First-principles data

nitrogen substituting for oxygen in amorphous InGaZnO4, at an O site originally bonded to Ga at 1.88 Å, Zn at 2.06 Å, Ga at 2.15 Å, In at 2.18 Å by HSE06 (remark: a learned potential made the glass; not checked against measurements, and a related check on crystals missed; the RPA puts such levels lower in energy; one site in one model; may include the glass's own relaxation; includes a lasting rearrangement of the glass) => transition level below conduction band (+1/-1) 1.01 eV